First-principles data

Crystal & Case & Method & Remark & Arrhenius activation energy of the forward reaction (250 °C) [eV] & Log10 of the prefactor of the forward reaction in s⁻¹ (250 °C) & Log10 of the rate constant of the forward reaction in s⁻¹ (250 °C) & Log10 of the reverse rate constant in s⁻¹ (250 °C) \\
\hline
amorphous Ta2O5 with 4.7 OH/nm² & reaction AcOH* → AcOH at a full inhibitor layer of acetic acid (bound by AcOH + OH* → C2H3O2* + H2O; 3.9 per nm²), 1.27 nm² supercell & transition-state theory on r²SCAN+rVV10 & this method missed its lab check on layers' densities and losses; an unconfirmed saddle; one patch of a glass that a learned potential made; the saddle may be that of another motion; the slab has a lower form; with estimated vibrations & 1.04 & 13.5 & 3.5 & 4.8 \\